DFT results

formula; space group; functional; calculated band gap [eV]
Li2Ni2Ga2Al intermetallic; R-3m, no. 166; r2SCAN meta-GGA; 0.00
SrHfSiO5; C2/c; HSE06 hybrid DFT; 6.47
YCdTiO4F; Pnma, no. 62; r2SCAN meta-GGA; 2.83
Fe2Ga2S5 (iron gallium sulfide); P-3m1, no. 164; HSE06 hybrid DFT; 1.86